Simulation summary

[rev-vdW-DF2] the reaction MoO2Cl2* → MoO2Cl* + Cl* on Mo(110) precovered with 10.7 H per nm², 1.12 nm² cell: TS Mo···Cl distance (bond cleavage) = 3.12 Å, rigid-slab imaginary frequency at the first-order saddle point, given as a positive number = 67 cm^-1, q_Bader(ads) at the TS = -1.92 e, ZPE correction to the forward barrier = -0.01 eV
[rev-vdW-DF2] reaction MoCl5* + H* → MoCl4* + HCl* on Si-terminated tetragonal MoSi2(112) precovered with 7.3 H per nm², surface cell area 1.24 nm² (remark: the surface itself rearranges; the layer rearranges into a higher form than its reference, and a lower one may exist; the barrier may be too low, as DFT didn't follow the whole path; DFT didn't follow the whole path): TS Mo···Cl distance (bond cleavage) = 3.30 Å, Cl-H separation at the saddle point for the nascent bond = 1.32 Å, rigid-slab imaginary frequency at the first-order saddle point, given as a positive number = 57 cm^-1, q_Bader(ads) at the TS = -1.42 e, ZPE correction to the forward barrier = -0.03 eV
[rev-vdW-DF2] reaction MoCl* → Mo* + Cl* on Mo/N-terminated β-Mo2N(001): TS Mo···Cl distance (bond cleavage) = 3.15 Å, rigid-slab imaginary frequency at the first-order saddle point, given as a positive number = 85 cm^-1, q_Bader(ads) at the TS = -0.54 e, ZPE correction to the forward barrier = -0.01 eV